r²SCAN predicts that triclinic In4Ga2N5As (No. 1) has a density of states within about 0.4 eV of the Fermi energy of 0.072 states/eV per atom.
r²SCAN gives monoclinic La2PtSn2(0 1 0) (No. 12) (d_slab = 4.6 Å) a γ_surf of 1.1 J/m².
DD-RSH-CAM gives neutral antisite Tl on the Na sublattice (Tl(Na)) (site 2 of 2) in rhombohedral Na2AgTlF6 (No. 146) (30-site supercell) (remark: doubtful) a theoretical widest gap in the density of states around EF of 5.232 eV.
MACE-MPA-0 (machine-learned potential) predicts that monoclinic Ni2PtAuBi6 (No. 6) has a bulk modulus K of 53 GPa.
r²SCAN gives MgLaSb2 (P4/nmm) a density of states within about 0.4 eV of the Fermi energy of 0.427 states/eV per atom.
PET-OMat-S (machine-learned potential) gives tetragonal HfTiNbMn3 (No. 139) a cell volume per atom of 15 Å³/atom.
GGA-PBEsol predicts that monoclinic Rb3Lu2ScPo6 (No. 12) (remark: doubtful: it relaxed to a cell whose proportions differ from the given one's by over 8%) has an E_f of -1.0 eV atom⁻¹.
rev-vdW-DF2 predicts that monoclinic InGaAl2Se6 (No. 8) has a cell volume per atom of 25 Å³/atom.
GGA-PBEsol predicts that a neutral interstitial C atom (C(i)) in tetragonal Y2Zn2In (No. 127) (30-site supercell) has a density of states within about 0.4 eV of the Fermi energy of 0.733 states/eV per atom.
r²SCAN gives Bi replacing Se (Bi(Se)) (3-fold site) in tetragonal Ga2Se3 (No. 109) (1/24 substitution) a length of lattice vector a of 7.135 angstrom, a c of 11.26 angstrom, a mean distance between the dopant and its 3 nearest neighbours of 2.715 angstrom and a change in average atomic volume of 1.744 %.
r²SCAN gives tetragonal TiIrAl2(1 0 0) (No. 119) (d_slab = 7.8 Å) a density of states within about 0.2 eV of the Fermi energy of 0.450 states/eV per atom.
mBEEF predicts that tetragonal MgPtIn(1 0 0) (No. 107) (d_slab = 13.9 Å) has a density of states within about 0.2 eV of the Fermi energy of 0.256 states/eV per atom.